amorphous La2O3, reaction La-O + HCl → La-Cl + H-O of one molecule with one La-O bond, at one 2.78 Å bond picked for a low transition state and for a low product, with the attacked La bonded to 7 O, and the leaving O to 4 La at angles of 83°, 103° and 163° to the bond, in the product | r2SCAN+rVV10 (remark: a learned potential made the glass; other bonds change too; the molecule falls apart with no barrier) | atoms-in-molecules (AIM) charge on the La undergoing attack 2.09 e | AIM charge on the departing oxygen atom -1.35 e | net atomic charge of the molecule's Cl from Bader analysis -0.78 e | Bader effective charge of the H atom that undergoes transfer 0.58 e